| Compound | Space group | Theory | Band gap by HSE06 [eV] |
|---|---|---|---|
| NaBiSnS₄ | P4₁22 | HSE06 | 2.08 |
| NiNbS2 | P63mc | HSE06 | 0.00 |
| CuVF₆ | P1̄ | HSE06 | 3.43 |
| TiOF | I4₁md | HSE06 | 1.97 |
| NiMnTiO₄ | Imma | HSE06 | 2.61 |
| MnCl₃ | C2/c | HSE06 | 0.76 |
| A-site-ordered perovskite BaLaCo₂O₆ | P4/mmm | HSE06 | 0.00 |
| Na₁₃Ni₇O₂₀ | P1 | HSE06 | 1.86 |